Computed values

crystal & symmetry & functional & calculated bandgap [eV] \\
\hline
RaCaScPO6 & F-43m & RS-DDH & 5.77 \\